Formula & Symmetry & Method & Result \\
\hline
LiFe$_2$(PO$_4$)$_2$ & Cm & r2SCAN+U & (V$_{filled}$ − V$_{empty}$)/V$_{empty}$ for Li insertion 4.4 %; average voltage for full Li extraction 3.31 V; mean binding energy of lithium in the compound 3.31 eV per atom; mean Li extraction potential from full to zero Li content 3.31 V \\
LiCuVF$_7$ & C2 & r2SCAN+U & (V$_{filled}$ − V$_{empty}$)/V$_{empty}$ for Li insertion -1.2 %; average voltage for full Li extraction 5.05 V; mean binding energy of lithium in the compound 5.05 eV per atom; energy above competing phases after complete Li removal 32 meV atom⁻¹; energy above the convex hull with all lithium removed 32 meV atom⁻¹ \\
LiMnVF$_6$ & P4$_2$nm & r2SCAN+U & (V$_{filled}$ − V$_{empty}$)/V$_{empty}$ for Li insertion -2.5 %; average voltage for full Li extraction 4.26 V; mean binding energy of lithium in the compound 4.26 eV per atom; energy above competing phases after complete Li removal 33 meV atom⁻¹; energy above the convex hull with all lithium removed 33 meV atom⁻¹ \\